DFT results

GGA-PBEsol gives a neutral missing silver atom (site 4 of 5) in Al3InAg12 in P4/mmm (pure-element reservoirs, 32-atom supercell) a formation energy of 0.8 eV.